First-principles data

r²SCAN run on Ca3Ir2As3 (Cmcm, No. 63) finished: ε′(633 nm) = 1.7, ε2 at 633 nm = 12
r²SCAN run on TmCoSi2 (Cmcm) finished: 44 component of the elastic stiffness tensor in Voigt notation = 81.3 GPa, 55 component of the elastic stiffness tensor in Voigt notation = 51.7 GPa, 66 component of the elastic stiffness tensor in Voigt notation = 65.2 GPa
r²SCAN run on Li4Pu3SbS8 (R-3m, No. 166) finished: convex hull distance ΔE_hull = 22 meV per atom, E_coh = 4.26 eV/atom, density ρ = 5.55 g/cc, SOC-corrected formation energy = -1.601 eV/atom
r2SCAN+rVV10 run on ordered Cd0.5Zn0.5Te (Cm, No. 8) finished: first-order pressure coefficient of the electronic gap = 78.7 meV/GPa, calculated derivative of the band gap with respect to ln V = -3.65 eV, calculated volume deformation potential of the minimum direct band gap = -3.65 eV, bulk modulus = 46.4 GPa
r²SCAN run on Hf2AuZn2 (P4/mbm) finished: ε′(633 nm) = 6.0, ε2 at 633 nm = 19
r²SCAN run on YPtGe (Imm2, No. 44) finished: Bader volume averaged over Y sites = 14.6 Å³, Bader volume averaged over Pt sites = 25.2 Å³, Bader volume averaged over Ge sites = 18.4 Å³
r2SCAN+rVV10 run on Cs4CaSn3Br12 (Im-3m, No. 229) finished: convex hull distance ΔE_hull = 15 meV per atom, E_coh = 3.24 eV/atom, density ρ = 4.10 g/cc, SOC-corrected formation energy = -1.558 eV/atom
r²SCAN run on BaSrYSbO6 (F-43m, No. 216) finished: per-atom electron population of the occupied Ba(5p) states = 5.9, barycentre of the filled part of the Ba 5p band referenced to the valence band edge Ev = -10.58 eV, per-atom electron population of the occupied Y(4d) states = 1.4, barycentre of the filled part of the Y 4d band referenced to the valence band edge Ev = -2.50 eV, per-atom electron population of the occupied Sb(5s) states = 0.7, barycentre of the filled part of the Sb 5s band referenced to the valence band edge Ev = -7.24 eV